Simulation summary

Q: What does r2SCAN give for Ag7Au2 (space group C2/m)?
A: The mean interatomic distance between gold and its 11 nearest neighbouring atoms is 2.907 Å.

Task: estimate the r2SCAN result for CuAu3Ag2Zn8 (space group Pm).
Answer: mean interatomic distance between gold and its 11 nearest neighbouring atoms 2.773 Å and mean interatomic distance between copper and its 11 nearest neighbouring atoms 2.670 Å

Task: estimate the r2SCAN result for Au<sub>2</sub>La<sub>2</sub>Ni<sub>3</sub>Pd<sub>2</sub> (space group No. 42).
Answer: mean interatomic distance between gold and its 11 nearest neighbouring atoms 2.924 Å